DFT results

Formula; Symmetry; Method; Result
AuSc6Se3S2; #12; r2SCAN meta-GGA; calculated band gap 0.00 eV
Sr3Co(CN)3; P63/m; r2SCAN shifted to the HSE06 gap; "calculated onset above band gap 0.60 eV; onset of direct absorption at 10 per μm 2.38 eV; direct absorption at 589 nm 0.023 per μm; efficiency of an ideal solar cell 0.5 μm thick by direct absorption 11.8 %"
GaSbS3; #62; r2SCAN+rVV10 shifted to the HSE06 gap; "refractive index at long wavelengths 2.90; electronic permittivity 8.38; refractive index at 589 nm 3.22; birefringence at long wavelengths 0.259; birefringence at 589 nm 0.359; onset of direct absorption at 1 per μm 2.36 eV"
Nb4MnSi3 (niobium manganese silicide); #140; r2SCAN meta-GGA; "field gradient Vzz (Nb) 3.03 ×10²¹ V/m²; field gradient's asymmetry (Nb) 0.53; quadrupole coupling size (Nb) 23.4 MHz; highest NQR line (Nb) 3.81 MHz; field gradient Vzz (Mn) -4.73 ×10²¹ V/m²; field gradient's asymmetry (Mn) 0.23"